At the PBE+rVV10L level, MgZnO2 (R-3m) shows a hole mass (harmonic mean over directions) of 1.153 m_e. At the DFT-PBEsol level, orthorhombic TiZrHf₂O₈ (Pmm2) (+2% biaxial strain in (001), no Poisson relaxation) shows a hole mass (harmonic mean over directions) of 2.621 m_e, an energy relative to the unstrained cell of 13.17 meV/atom and a mean in-plane stress, positive in tension of 5.144 GPa. According to DFT (r2SCAN), tetragonal CuK₂Cl₄ (P4/mmm) (remark: not the ground state; doubtful) has a hole mass (harmonic mean over directions) of 1.958 m_e. According to DFT (LDA), hexagonal AlB₅N₃P₃ (P-6m2) has a hole mass (harmonic mean over directions) of 0.193 m_e. According to DFT-PBE, orthorhombic Sn₃Sr₂BaO₉ (Cmmm) (remark: doubtful) has a hole mass (harmonic mean over directions) of 1.035 m_e. At the PBE+D3(BJ) level, monoclinic ordered WS₁.₅Se₀.₅ (Cm) (pressure: 3 GPa) shows a hole mass (harmonic mean over directions) of 0.587 m_e. At the DFT-PBEsol level, cubic PaNdBa₂O₆ (Fm-3m) (remark: doubtful) shows a hole mass (harmonic mean over directions) of 6.740 m_e. According to r²SCAN+D3(BJ), tetragonal SiO₂ (silicon(IV) oxide) (I-4) (remark: doubtful) has a hole mass (harmonic mean over directions) of 3.889 m_e.